DFT results

Q: What does r²SCAN give for N4TiZr2 (I-42d, No. 122)?
A: The net moment is 0.00 μB/atom.

Q: What does r²SCAN give for MnPr2Te5Tl (P2/c, No. 13) (remark: 4f moments left out)?
A: The net moment is 0.00 μB/atom.

Q: What does r²SCAN give for Al3Be6CaMg2N9 (P63, No. 173)?
A: The net moment is 0.00 μB/atom.

Task: estimate the r2SCAN+rVV10 result for Se5Y2Zn2 (C2221, No. 20).
Answer: net moment 0.00 μB/atom

Task: estimate the r²SCAN result for Nb8C (C2/m).
Answer: net moment 0.00 μB/atom

Task: estimate the HSE06 result for La5P3Te (C2/m, No. 12).
Answer: net moment 0.10 μB/atom

Task: estimate the r²SCAN result for MoN5Ta2 (Pnma, No. 62).
Answer: net moment 0.00 μB/atom

Q: What does r2SCAN+rVV10 give for KSbS2 (C2/c)?
A: The net moment is 0.00 μB/atom.

Q: What does r2SCAN+rVV10 give for LaBi2ScO6 (P4/mmm)?
A: The net moment is 0.00 μB/atom.

Q: What does r²SCAN give for Ba2BeO5Sr2 (P21/m, No. 11)?
A: The net moment is 0.00 μB/atom.

Task: estimate the r²SCAN result for Ge3Nb4 (C2/m, No. 12).
Answer: net moment 0.00 μB/atom

Task: estimate the r2SCAN+rVV10 result for ordered PdSe0.5S0.5 (P-4, No. 81).
Answer: net moment 0.00 μB/atom